Simulation summary

Calculations on LaBiFe2O6 (space group R3) with r²SCAN+rVV10 yield a largest atomic magnetic moment of 3.78 μ_B, a saturation magnetisation μ_0M_s of 0.00 T and a FM stabilisation energy against the most favourable competing order of -318 meV per magnetic atom.
With r²SCAN+rVV10, we obtain for hematite (Fe2O3) a largest atomic magnetic moment of 3.69 μ_B, a saturation magnetisation μ_0M_s of 0.00 T and a FM stabilisation energy against the most favourable competing order of -408 meV per magnetic atom. When Fe2O3 (R-3c) is measured, the ordered moment is 4.9 μB (α, for Fe) and the saturation magnetisation is 0.00327 T (hematite (α), weak ferromagnetism).
With r²SCAN+U, we obtain for Mn2TiMoO6 (space group R3) (remark: the magnetic order is undecided) a largest atomic magnetic moment of 4.16 μ_B, a saturation magnetisation μ_0M_s of 0.00 T and a FM stabilisation energy against the most favourable competing order of -50 meV per magnetic atom.
Calculations on CoF3 (space group R-3c) with r²SCAN+rVV10 yield a largest atomic magnetic moment of 3.01 μ_B and a saturation magnetisation μ_0M_s of 0.00 T. In the lab, CoF3 (R-3c) shows an ordered moment of 4.4 μB (for Co, 4.2 K).
Calculations on MnIr3Si (space group P4/nmm) with GGA-PBE yield a largest atomic magnetic moment of 2.46 μ_B, a saturation magnetisation μ_0M_s of 0.00 T, an absolute spin polarisation at the Fermi level of 0.0 % and a FM stabilisation energy against the most favourable competing order of -232 meV per magnetic atom.
Calculations on Eu2Pt2SiP (space group P-6m2) with GGA-PBE yield a largest atomic magnetic moment of 6.64 μ_B, a saturation magnetisation μ_0M_s of 0.00 T, an absolute spin polarisation at the Fermi level of 0.0 % and a FM stabilisation energy against the most favourable competing order of 0.0 meV per magnetic atom.
With r²SCAN+U+rVV10, we obtain for Rb3CrCl5 (space group C2/c) (remark: the magnetic order is undecided) a largest atomic magnetic moment of 3.41 μ_B, a saturation magnetisation μ_0M_s of 0.18 T and a FM stabilisation energy against the most favourable competing order of 0.0 meV per magnetic atom.
With r²SCAN, we obtain for Mn3FeB4 (space group Pm) a largest atomic magnetic moment of 2.26 μ_B, a saturation magnetisation μ_0M_s of 1.45 T, an absolute spin polarisation at the Fermi level of 7 % and a FM stabilisation energy against the most favourable competing order of 100 meV per magnetic atom.
Calculations on Tb2NiAl6 (space group I4/mmm) with r²SCAN (remark: 4f moments left out; the magnetic order is undecided) yield a largest atomic magnetic moment of 0.08 μ_B, a saturation magnetisation μ_0M_s of 0.04 T, an absolute spin polarisation at the Fermi level of 0.0 % and a FM stabilisation energy against the most favourable competing order of 4 meV per magnetic atom.
Calculations on LiTi2C (space group P63/mmc) with r²SCAN yield a largest atomic magnetic moment of 0.27 μ_B, a saturation magnetisation μ_0M_s of 0.00 T, an absolute spin polarisation at the Fermi level of 0.0 % and a FM stabilisation energy against the most favourable competing order of -10 meV per magnetic atom.
With r²SCAN, we obtain for CaScO3 (space group Pnma) a largest atomic magnetic moment of 0.40 μ_B, a saturation magnetisation μ_0M_s of 0.00 T and a FM stabilisation energy against the most favourable competing order of -1 meV per magnetic atom.
Calculations on ScZr7Co16In8 (space group R3m) with r²SCAN (remark: the magnetic order is undecided) yield a largest atomic magnetic moment of 2.07 μ_B, a saturation magnetisation μ_0M_s of 0.00 T, an absolute spin polarisation at the Fermi level of 0.0 % and a FM stabilisation energy against the most favourable competing order of -32 meV per magnetic atom.
With r²SCAN, we obtain for BaCoMnOSe2 (space group P21/m) a largest atomic magnetic moment of 3.66 μ_B, a saturation magnetisation μ_0M_s of 0.00 T and a FM stabilisation energy against the most favourable competing order of -170 meV per magnetic atom.
With GGA-PBE, we obtain for LiGdSiO4 (space group I-4) a largest atomic magnetic moment of 6.86 μ_B, a saturation magnetisation μ_0M_s of 0.00 T and a FM stabilisation energy against the most favourable competing order of -0.4 meV per magnetic atom.
With r²SCAN, we obtain for NpPuAs3Te (space group P21/m) (remark: the magnetic order is undecided) a largest atomic magnetic moment of 4.80 μ_B, a saturation magnetisation μ_0M_s of 0.39 T, an absolute spin polarisation at the Fermi level of 54 % and a FM stabilisation energy against the most favourable competing order of -5 meV per magnetic atom.
Calculations on U2O5 (space group C2/m) with r²SCAN+U yield a largest atomic magnetic moment of 0.87 μ_B, a saturation magnetisation μ_0M_s of 0.00 T and a FM stabilisation energy against the most favourable competing order of -5.3 meV per magnetic atom.